Computed values

Compound & Case & Method & Remark & Initial-state contribution to the O 1s binding energy shift from the average over O atoms in the defect-free film [eV] & Initial-state ΔBE(O 1s) vs. the same atom without the defect [eV] \\
\hline
amorphous InGaZnO4 (cooled at 3 K/ps) & O atom (bonded to 2 In, 1 Ga and 1 Zn; 3.05 Å from the defect) at an O vacancy (charge 0; the missing O was bonded to 2 In and 1 Zn; nearest metals Zn at 1.6 Å, In at 1.9 Å, In at 1.9 Å, Ga at 3.3 Å and Zn at 3.6 Å) & DFT-r2SCAN & not checked against measurements; a learned potential made the glass; with the core hole its sign may differ & 0.48 & 0.06 \\